formula & symmetry & method & calculated largest eigenvalue gap in the neighborhood of the Fermi level [eV] & calculated ε(lowest unoccupied) − ε(highest occupied) [eV] \\
\hline
LaLiPtSn & F-43m & ωB97X & 4.046 & 4.046 \\